Computed values

With PBEsol, we obtain for Zn3PbSn2As5P (space group I212121) (remark: doubtful: it includes the strain energy of another functional's geometry) an energy relative to the composition-weighted average of Zn$_3$PbSn$_2$P$_6$ and Zn$_3$PbSn$_2$As$_6$ in their P$\bar{4}$m2 forms of 0.593 meV per atom.